DFT results

Q: What does DFT-HSE06 give for ZrCoPt2 [I4/mmm]?
A: The net spin moment is 0.5 μ_B/atom.

Task: estimate the DFT-PBEsol result for MoWSi₂ [P4mm, no. 99].
Answer: volume 14 Å3/atom

Q: What does r²SCAN+D3(BJ) give for an ultrathin sheet of BiSb₃Se₄Te₂ [Cm, no. 8] (number of layers: 1)?
A: The CBM depth below vacuum is 4.6 eV.

Task: estimate the MACE-MPA-0 (machine-learned potential) result for a neutral Nb vacancy defect (Vac_Nb) (next to 6 Nb, 5 Si and 4 Ti) in Nb₅Ti₅Si₆ [Cm, no. 8] (pure-element reservoirs, 48-atom supercell).
Answer: defect formation enthalpy ΔH_f 3.2 eV

Task: estimate the r²SCAN+D4 result for a Zn₄CdS₄Se(100) slab [I4̄m2, no. 119] (d_slab = 7.8 Å).
Answer: surface formation energy 0.6 J/m^2

Task: estimate the DFT-PBEsol result for MoNbSi [P6̄2m, no. 189].
Answer: min. optical phonon freq. at Γ (imag. as negative) 125.8 cm⁻¹

Task: estimate the optB88-vdW result for an AlAu₃Mn₂(110) slab [P4mm, no. 99] (d_slab = 4.8 Å) (remark: doubtful).
Answer: mean density of states in a window of roughly ±0.2 eV centred on E_F 0.469 states/eV per atom and spin polarization near the Fermi level -25.59 %

Task: estimate the DFT-HSE06 result for a neutral Co vacancy defect (Vac_Co) in CoRh₅Mg₂B₂ [P4/mbm, no. 127] (40-atom supercell).
Answer: mean density of states in a window of roughly ±0.4 eV centred on E_F 0.275 states/eV per atom, spin polarization near the Fermi level -3.88 %, total spin magnetic moment of the cell 9.533 Bohr magnetons and largest on-site spin moment 2.508 Bohr magnetons

Q: What does DFT-r2SCAN give for In3AlGaPAs4 [C2]?
A: The formation energy is -0.4 eV/atom.

Q: What does HSEsol give for Mo substituting for Cu in 3R β-CuCNS [R3m] (1 in 8)?
A: The total spin magnetic moment of the cell is 1 Bohr magnetons and the largest on-site spin moment is 0.414 Bohr magnetons.

Task: estimate the DFT-PBEsol result for a neutral Mg-on-La antisite in MgLa2YO [P4/mmm] (30-atom cell).
Answer: mean density of states in a window of roughly ±0.4 eV centred on E_F 0.823 states/eV per atom

Task: estimate the HSE03 result for a CuAuBa₂(010) slab [Amm2, no. 38] (d_slab = 6.8 Å).
Answer: computed bandgap energy 0.0 eV